DFT results

BiCaBaH [P4/nmm, No. 129] was studied in r²SCAN+rVV10, where its me* in the ab plane equals 0.66 m_e and its me* along c equals 0.44 m_e.
Within r²SCAN+rVV10, C10H8FeN4O2 [P-1, No. 2] is found to have an electron effective mass at 18° from the b axis of 5.8 m_e, an effective electron mass at 17° to the ab-plane normal of 8.2 m_e and an electron mass in a direction 17° away from the perpendicular to the b–c plane of 24 m_e.
Within r²SCAN+rVV10, C4H2N3O4Rb [P21/c] is found to have an effective mass mn* for electrons 3° away from the c axis of 2.8 m_e, an electron effective mass along b of 4.3 m_e and an electron mass in a direction 3° away from the perpendicular to the b–c plane of 6.2 m_e.
Ca2VP3O11 [P21/c, No. 14] was studied in r²SCAN+U, where its me* along c equals 22 m_e.